First-principles data

Calculations on the reaction O-H* + Si(nPr)Cl3 → O-Si(nPr)Cl2* + HCl (Si(nPr)Cl3 = trichloro(propyl)silane) on OH-terminated amorphous HfO₂ (6.7 OH nm⁻²) (1.19 nm² cell, gas at 10 Pa) with transition-state theory on optB88-vdW//r2SCAN+rVV10 (remark: r2SCAN+rVV10 missed its lab check on sticking probabilities; a higher saddle may lie on the way; includes a rearrangement of the surface; one patch of a glass that a learned potential made; other bonds change too; the saddle may be that of another motion) yield a log10 of the net rate per site in s⁻¹, ignoring competing reactions (150 °C) of 3.9, a log10 of the net rate per site in s⁻¹, ignoring competing reactions (250 °C) of 3.0, a log10 of the net rate per site in s⁻¹, ignoring competing reactions (350 °C) of 2.3 and a log10 of the net rate per site in s⁻¹, ignoring competing reactions (450 °C) of 1.8.